Computed values

[r2SCAN+rVV10] bare (0001) face of hexagonal-phase La₂O₃, etch step *La + *OH + HBr(g) → *La-Br + H2O(g) (HBr turning OH into H2O; once the site has reacted with 1 HBr), 1.20 nm² surface cell: r(La–Br) (newly formed bond, product) = 3.11 Å